DFT results

HSE06 hybrid DFT run on corundum (alumina), Ge_Al–V_Al complex, in its lowest form at each charge (remark: not checked against measurements) finished: defect relaxation volume in charge state -1 at EF = E_VBM = 4.3 Å³, V_rel (q = -1, EF = CBM) = -3.9 Å³
HSE06 hybrid DFT run on interstitial H in amorphous In-Ge oxide (In:Ge = 5:1), mean over samples, Fermi level at the conduction band minimum, against ½H2 (remark: a learned potential made the glass; not checked against measurements) finished: formation energy at the most stable site in charge state +1 = -1.41 eV, defect formation energy at the lowest-energy site (q = -1, only the hydride counted for q = -1) = 1.05 eV
RPBE run on O diffusion along the Σ7 (21-30)[0001] symmetric tilt grain boundary in hcp Ru (remark: the same calculation in r2SCAN missed its lab check) finished: oxygen interstitial migration energy in the [0001] direction = 0.67 eV, oxygen interstitial migration energy in the [4-510] direction = 2.13 eV
RPBE on rescaled PBEsol geometries run on Co (space group P63/mmc), free-standing 1.19 nm thick (0001) film, 6 atomic layers, with 9.6 O atoms/nm² adsorbed in an ordered layer on the top face, 300 K, current along [1-100] (remark: not checked against measurements) finished: ballistic-limit G/W = 14.3 G₀/nm, ballistic conductance per unit cross-sectional area = 0.911 ×10¹⁵ S/m², specific ballistic conductance (G/A) divided by its bulk value = 0.879, conductivity relative to bulk at the same constant relaxation time = 0.648, majority-spin ballistic conductance fraction G_maj/(G_maj + G_min) = 41 %
HSE06 ΔSCF on r2SCAN geometries run on cubic boron nitride, Mg_B–H_i complex, charge 0, atom: N with 3 B at 1.50 to 1.51 Å and 1 Mg at 1.82 Å, 1.8 Å from the defect (remark: such values missed their lab check) finished: ΔEB(N 1s) relative to the perfect crystal = -1.44 eV
transition-state theory on rev-vdW-DF2 run on a single Mg adatom on bare GaN(10-10) (remark: the same calculation in r2SCAN+rVV10 missed its lab check on barriers; the adatom is metastable, as it's lower once it enters or rearranges the surface; the prefactor is assumed, and may be tenfold off) finished: single-path hopping rate in the second most favorable direction at 25 °C = 1.1e-05 s⁻¹, single-path hopping rate in the second most favorable direction at 100 °C = 0.050 s⁻¹, single-path hopping rate in the second most favorable direction at 250 °C = 820 s⁻¹, single-path hopping rate in the second most favorable direction at 400 °C = 190000 s⁻¹
ωB97M-V//ωB97X-D3(BJ) run on gas-phase dissociative electron attachment e⁻ + MoO2(NH2)(iPr-amd) → MoO(NH2)(iPr-amd)⁻ + O, iPr-amd: N,N'-diisopropylacetamidinato (remark: not checked against measurements) finished: thermochemical onset at 0 K = 5.32 eV
rev-vdW-DF2 run on Zr(cyclo[CCHCHCHCH])Cl3 adsorbed on Al-terminated D023-ZrAl3(110) finished: d_min(Zr–Al), adsorbate Zr to surface Al = 2.94 Å, shortest bond from adsorbate Zr to surface Zr = 3.24 Å, d_min(C–Al), adsorbate C to surface Al = 2.15 Å, d_min(Cl–Al), adsorbate Cl to surface Al = 2.33 Å, largest Zr-C bond length inside the adsorbate = 2.70 Å, longest C-C bond length in the adsorbate = 1.45 Å